{"compound": "CrBaSb2", "space_group": "I4/mmm", "method": "DFT-PBEsol", "electronic DOS in a window of about ±0.2 eV centered on the Fermi energy [states/eV per atom]": 0.741, "maximum site-projected spin moment [μB]": 3.093}
{"compound": "Fe6GeAs", "space_group": "R-3m", "system": "keeping the Ru6GeAs lattice", "method": "DFT-PBEsol", "electronic DOS in a window of about ±0.2 eV centered on the Fermi energy [states/eV per atom]": 0.991, "spin polarization P close to the Fermi level [%]": -46.12, "maximum site-projected spin moment [μB]": 2.677}